First-principles data

r²SCAN+rVV10 predicts that the etch step (*Ge)Si(OH)3 + HF(g) → *GeH + SiF(OH)3(g) (HF breaking the last Si-Ge back bond) on H/Ge(111) at a coverage of one H on every top-layer Ge atom (supercell cross-section 1.25 nm²) (remark: not checked against measurements) has a binding energy of the reactant to the surface (negative if bound) of -0.54 eV, a ΔE_rxn with reactants and products at infinite separation of -1.15 eV, an energy of the adsorbed products relative to the separated reactants of -1.41 eV and an E_des of the gaseous product of 0.26 eV.
r²SCAN+rVV10 gives the reaction H2O → OH* + H* (dissociative adsorption) on clean Pt(111) (periodic surface cell, 1.07 nm²) (remark: its electronic state is in doubt) a zero-point energy correction to the activation energy from the adsorbed state of -0.15 eV, a ΔE_ZPE of the TS with respect to the separated reactants of -0.08 eV, a ZPE(adsorbed state before reaction) − ZPE(separated reactants) of 0.08 eV and a ΔE_ZPE of the product state, referenced to the separated reactants of -0.05 eV.
DFT-PBEsol gives vacancy-assisted diffusion of substitutional silver on tantalum sites in WC-type tantalum(III) nitride (path: the lowest for long-range travel within one plane) (remark: not checked against measurements) a migration barrier at a hydrostatic volumetric strain of -1.5% of 2.935 eV, a migration barrier at a hydrostatic volumetric strain of +1.5% of 2.896 eV, a migration barrier Em (ε_biaxial = -2%, (001) plane) of 3.028 eV, a migration barrier Em (ε_biaxial = +2%, (001) plane) of 2.762 eV, a migration energy at -1% strain under uniaxial stress along [100], most favorable orientation of 2.835 eV and a migration energy at +1% strain under uniaxial stress along [100], most favorable orientation of 2.836 eV.
transition-state theory on r²SCAN+rVV10 gives a single tungsten adatom on Cu(111) whose surface layer is a quarter Sb (remark: not checked against measurements; the adatom is metastable, as it's lower once it enters or rearranges the surface; functionals disagree on its spin; the added element's arrangement is assumed) a k_hop per path along the easiest direction (T = 25 °C) of 440000 s⁻¹, a k_hop per path along the easiest direction (T = 100 °C) of 1.1e+07 s⁻¹, a k_hop per path along the easiest direction (T = 250 °C) of 4.3e+08 s⁻¹ and a k_hop per path along the easiest direction (T = 400 °C) of 3.3e+09 s⁻¹.
HSE06 on r²SCAN geometries gives a Zn atom (bonded to 4 O; 3.09 Å from the defect) at interstitial H (charge +1; as a hydroxyl; nearest metals Zn at 2.5 Å, Zn at 2.5 Å, Zn at 2.5 Å, Zn at 2.8 Å and Zn at 2.8 Å) in amorphous ternary oxide containing gallium and zinc in a mole ratio of 1 to 2 (remark: such values missed their lab check; a learned potential made the glass; the sign means little, as η is near 1) a ⁶⁷Zn C_Q of 28.9 MHz.
DFT-r2SCAN predicts that Ga-site Ni at an a-type TED in gallium mononitride (P6_3mc, no. 186) (Burgers vector 1/3⟨11-20⟩, line along [0001], glide plane (1-100), core structure: 8 ring, one defect per 10.4 Å of line) (remark: this method missed its lab check in Si; the clean core has a lower form, which was corrected for) has a binding energy to the dislocation (positive = attractive) for a mid-gap Fermi level, charge state -1 at the core and 0 in the bulk of 0.94 eV, a dislocation binding energy of the defect with charge 0, positive if attractive of 0.88 eV and a dislocation binding energy of the defect with charge -1, positive if attractive of 1.26 eV.
r²SCAN on HSE06 geometries predicts that a substitutional gold atom in carbon (Fd-3m, no. 227) (charge 0, spin 3/2, about Td symmetry, nucleus: C with 4 C at 1.54 to 1.56 Å, 2.96 Å from the atom with the most spin, mean of 12 alike) (remark: in a test radical the isotropic part was over 25% off the all-electron value) has a carbon-13 contact hyperfine coupling of 4.82 MHz and a b(¹³C) (where A∥ = a + 2b) of -0.41 MHz.
RPBE on rescaled r²SCAN geometries gives a freestanding 0.62-nm-thick (110)-oriented thin film of cobalt monosilicide (P2_13, no. 198) (Si-terminated 12-layer film, both faces cut 0.58 Å above the next Co/Si layer, one-sided ordered H adsorption of 3.7 atoms/nm² on the top) (remark: not checked against measurements) an E_ads per H atom (vs. ½ H2, negative = exothermic, ZPE excluded) of -0.12 eV.
PBEsol ΔSCF on r²SCAN+rVV10 geometries gives a C atom (in a molecule with no bond to the surface; bonded to H and 2 C; one of 5 alike) of intact adsorbed benzaldehyde on α-cristobalite SiO2(101) with 2.4 OSiMe3 and 2.4 OH per nm² (coverage 0.61 per nm²) (remark: not checked against measurements; one of several forms of this termination; at best metastable, as a reacted form is lower) a core-level C 1s binding-energy shift (relative to C bonded to H and 2 C in gaseous benzaldehyde, a mean over 5 such atoms) of -0.53 eV.
RPBE gives Mn ad-cluster of 5 atoms on Ti(0001) (no chemical reaction with the support) (remark: the same calculation in r2SCAN+rVV10 missed its lab check; a larger cell may hold a lower, longer shape; the slab's magnetism may be an artefact; its magnetic state differs between methods) an E(heaped or upright) − E(flat-lying) of 1.11 eV.
r²SCAN on r²SCAN+rVV10 geometries predicts that the reaction Sn-O + H2O → Sn-OH + H-O of one molecule with one Sn-O bond in SnO2 with an amorphous structure (for cleavage of one 2.05 Å bond selected for a low transition-state energy, where the attacked Sn has 5 O neighbors and the departing O has 3 Sn neighbors, with angles of 106° and 126° to the bond at that O) (remark: barely checked against measurements; a learned potential made the glass; other bonds change too; probably about 0.2 eV too low, to judge by coupled cluster on molecules; the search is unsure in glasses with a metal; the attacked bond doesn't fully break) has an ETS (vs. free gas + empty glass) of -0.50 eV.
rev-vdW-DF2 predicts that one Pb adatom on a bare (010)-oriented NiSi surface (Pnma cell with its shortest axis along b) (remark: the same calculation in r2SCAN+rVV10 missed its lab check on barriers; probably depends on the cell's size; the thin slab distorts; the surface is metastable, as it has a lower form) has a hopping barrier in the direction with the second-lowest diffusion barrier of 0.580 eV.
HSE06 on r²SCAN geometries gives an O atom (bonded to 3 In; 2.95 Å from the defect) at interstitial H (charge -1; as H on metal; nearest metals Ga at 1.8 Å, In at 1.9 Å, In at 3.0 Å, In at 3.6 Å and In at 3.7 Å) in amorphous ternary oxide containing indium and gallium in a mole ratio of 1 to 1 (remark: such values missed their lab check; a learned potential made the glass; usually not the lowest form at this charge; includes a lasting rearrangement of the glass) a ¹⁷O quadrupolar coupling constant C_Q of -4.18 MHz.
DFT-r2SCAN predicts that bismuth replacing titanium in titanium disilicide (Fddd, no. 70) has a QTAIM atomic charge q(Bi) of 0.13 e, a local magnetic moment on Bi of 0 μB, a trace of the relaxation volume tensor of 20.9 Å³, a minimum Bi-Si distance of 2.80 Å and a minimum Bi-Ti distance of 3.21 Å.
DFT-HSE06 gives a Ge vacancy near the SiO2/Si0.75Ge0.25(110) interface (Si0.75Ge0.25 strained to Si) (6.8 Å deep in Si0.75Ge0.25 from interface 1, site coordinated by 1 Ge and 3 Si) (remark: one site in one model; the defect moves or rebonds away from this site; this method missed its lab check) a 29Si isotropic hyperfine interaction at the main spin-bearing atom, charge state -3 of -448.8 MHz.
r²SCAN on r²SCAN+rVV10 geometries predicts that an N atom (in C7H12NZr; bonded to 2 C and Zr, and to Zr of the surface) of the adsorbed product of the step O-Zr(C5H5)(NMe2)2* → O-ZrH(C5H5)(NMe2)* + MeN=CH2 (earlier: ZrCp(NMe2)3 binds at O-H and loses NMe2 as HNMe2) on hydroxylated monoclinic ZrO2(-111), with 4.5 bridging OH per nm² (coverage 0.75 per nm²) (remark: the product may have lower forms) has a ground-state q_Bader(N) of -1.31 e, an atoms-in-molecules (AIM) charge on N with the core vacancy present and its charge counted of -1.22 e and a gain in QTAIM electron population of the adsorbate due to the core hole (exaggerates the charge transfer) of 0.22.
rev-vdW-DF2 predicts that the reaction SiC(CH3)(CHC(CH3)(O))(O)* → acac* + Si* on Rh(100) (acac: acetylacetonate) (remark: this method missed its lab check) has a transition-state energy relative to the adsorbed reactant of 0.06 eV.
DFT-r2SCAN predicts that Hf on Al's site next to Li on Al's site in wurtzite AlN (P63mc) (charge -1) (remark: such values missed their lab check) has a N 1s EB(defective) − EB(pristine) in the initial-state picture for an atom 1.4 Å from the defect centre of -0.98 eV, a N 1s EB(defective) − EB(pristine) in the initial-state picture for an atom 1.9 Å from the defect centre of -0.88 eV, a N 1s ΔBE (initial state, defective minus perfect crystal, 2-atom average at 2.7 Å from the defect center) of -0.26 eV, a N 1s ΔBE (initial state, defective minus perfect crystal, 2-atom average at 3.0 Å from the defect center) of -1.68 eV, a N 1s EB(defective) − EB(pristine) in the initial-state picture for an atom 3.4 Å from the defect centre of -0.02 eV and a N 1s EB(defective) − EB(pristine) in the initial-state picture for an atom 4.2 Å from the defect centre of -0.50 eV.
r²SCAN+rVV10 predicts that the reaction AlMe2Cl → AlMeCl* + Me* (dissociative adsorption) on bare m-HfO2(-111) (slab area 1.31 nm² per cell) (remark: this method missed its lab check on barriers; a higher saddle may lie on the way; other bonds change too) has an activation energy from the adsorbed state of 0.74 eV, an energy of the activated complex with the isolated reactants taken as zero of -2.23 eV and a backward energy barrier of 0.12 eV.
PBEsol on HSE06 geometries gives rhenium replacing gallium in monoclinic gallium sesquioxide (charge +1, spin 3/2, on the Ga site with 6 O at a mean 2.00 Å, about Cs symmetry, nucleus: Ga with 6 O at 1.91 to 2.14 Å, 3.15 Å from the atom with the most spin, mean of 2 alike) a CQ(⁶⁹Ga) of 11.4 MHz and an atomic spin population (Voronoi partitioning) of 0.011 electrons.
LAK on r²SCAN geometries predicts that an O atom (bonded to 3 Ga and 1 Zn; 2.50 Å from the defect) at an O vacancy holding one H (charge -1; as H on metal; the missing O was bonded to 2 Ga; nearest metals Ga at 1.9 Å, Ga at 2.3 Å, Zn at 2.6 Å, Ga at 2.9 Å and Zn at 3.0 Å) in amorphous mixed oxide of indium, gallium and zinc in the atomic proportions 1:4:1 (remark: such values missed their lab check; a learned potential made the glass; metals trap two of the electrons, and in HSE06 such forms are almost never as stable as charge +1) has a ¹⁷O quadrupolar coupling constant C_Q of 1.94 MHz.
PBEsol ΔSCF on r²SCAN+rVV10 geometries predicts that a Cl atom (bonded to Al, and to 2 Co of the surface) of intact adsorbed AlMe2Cl on bare Co(0001) (coverage 1.19 per nm²) (remark: not checked against measurements; partly dissociated, with a bond stretched by over 18%; at best metastable, as a reacted form is lower) has a core-level Cl 2p3/2 binding-energy shift (relative to Cl bonded to Al in gaseous AlMe2Cl, after adding the adsorbate-free surface's work function) of -1.47 eV.
harmonic transition-state theory on optB88-vdW//rev-vdW-DF2 predicts that Ru(acac)2(CO)2* ⟶ Ru(CH3C(O)CHC(CH2)O)(acac)(CO)2* + H* over Ru(0001) at a precoverage of 12.6 Si nm⁻² (1.59 nm² cell, acac: acetylacetonate) (remark: the same calculation in rev-vdW-DF2 missed its lab check on clean surfaces' barriers; the surface itself rearranges; an adsorbed state may be short-lived; the layer has a lower arrangement that the search missed; the search may have missed a lower arrangement of the layer; DFT didn't follow the whole path; may be too fast, as any rise to the separated fragments isn't counted) has a log10 of the rate constant of the forward reaction in s⁻¹ at 200 °C of 1.7, a log10 of the rate constant of the forward reaction in s⁻¹ at 300 °C of 3.3 and a log10 of the rate constant of the forward reaction in s⁻¹ at 400 °C of 4.4.
LAK with a full core hole on r²SCAN geometries gives an O atom (neighbours Ga at 1.87 Å (which has 4 O), Ga at 1.93 Å (3 O), Zn at 2.10 Å (4 O); 2.94 Å from the defect) at an O vacancy (charge 0; the missing O was bonded to 2 Ga and 1 Zn; nearest metals Ga at 1.2 Å, Ga at 1.6 Å, Zn at 2.1 Å, Zn at 2.8 Å and Ga at 3.2 Å) in amorphous ternary oxide containing gallium and zinc in a mole ratio of 1 to 1 (1 eV line broadening, absolute energy scale set by the measured peak of ZnO) (remark: such values missed their lab check; a learned potential made the glass) an O K-edge absorption onset at a cross section of 0.25 Mb of 532.21 eV, a center of gravity of the O K-edge absorption from 528 to 548 eV of 538.43 eV, an energy of the 1st of 2 peaks in the oxygen K-edge X-ray absorption spectrum of 534.7 eV and an energy of the 2nd of 2 maxima in the oxygen K-edge X-ray absorption spectrum of 537.7 eV.
r²SCAN+rVV10 predicts that an O vacancy near the amorphous SiO2/β-Ga2O3(-201) interface (6.1 Å into the β-Ga2O3 from interface 1, total charge 0, reaction: the O vacancy + H2 → 2 H on its cations) (remark: one path at one site in one model; the H2 is bound to the site; not checked against measurements) has a barrier height for the reverse reaction of 1.62 eV.
DFT-PBEsol predicts that layered hexagonal (held flat) GaN with Ca on 16.7% of the cation sites and Hf on 16.7% of the cation sites (clamped to the wurtzite phase's (0001) plane at 0% biaxial strain, one quasi-random Ga32Ca8Hf8N48 cell) (remark: not checked against measurements) has a relative energy (wurtzite film = 0) of 311.6 meV per formula unit.
DFT-HSE06 predicts that Ti_i diffusion in indium monophosphide (path: the lowest for long-range travel, charge +4) (remark: the same calculation in r2SCAN missed its lab check) has a migration volume (positive if pressure raises the barrier) of 3.8 Å³, a biaxial strain sensitivity of the activation energy for migration, (001) plane, tension positive of -15 meV/%, a min. dE_m/dε over orientations (uniaxial stress ∥ [110], tensile ε > 0) of -14 meV/% and a maximum strain derivative of the migration barrier over orientations, uniaxial stress along [110] (tensile strain positive) of -1 meV/%.
r²SCAN ΔSCF on r²SCAN+rVV10 geometries predicts that an O atom (bonded to H and C, and to Pd of the surface) of intact adsorbed iPrOH on clean Pd(111) (θ = 0.95 nm⁻²) has an O 1s BE (vs. EF, one-point calibration to experiment) of 532.35 eV.
LAK on r²SCAN geometries predicts that an In atom (bonded to 5 O at 2.04 to 2.41 Å) in amorphous ternary oxide containing indium and zinc in a mole ratio of 5 to 1 (defect-free quenched configuration #7) (remark: such values missed their lab check, which had only other elements; a learned potential made the glass) has a ¹¹⁵In nuclear quadrupole coupling constant (C_Q) of 151 MHz.
RPBE on rescaled r²SCAN geometries gives the In-Ni complex formed by replacing two Ag atoms with one In and one Ni in metallic silver (Fm-3m, no. 225) (supercell size: 108 sites) (remark: not checked against measurements; only an order of magnitude, with no vibrational entropy) a common logarithm of the equilibrium pair formation constant at 100 °C (pairs over the product of unbound solutes, each normalised per host atom, at infinite dilution) of 2.2 and a common logarithm of the equilibrium pair formation constant at 400 °C (pairs over the product of unbound solutes, each normalised per host atom, at infinite dilution) of 1.7.
rev-vdW-DF2 predicts that the reaction Zr(Cp)* + H* → Zr* + CpH* on Al-terminated D023-ZrAl3(110) (remark: this method puts whole depositions too far uphill) has a reaction energy E_rxn, non-interacting separate adsorbates of 2.18 eV.
HSE06-D3//r²SCAN+rVV10 gives SiH3[N(CH3)2] adsorbed on clean GaP(110) (associative (non-dissociative) adsorption at 0.80 nm⁻²) (remark: the same calculation in r2SCAN+rVV10 missed its lab check) an E_ads (negative for stable adsorption) of -1.15 eV.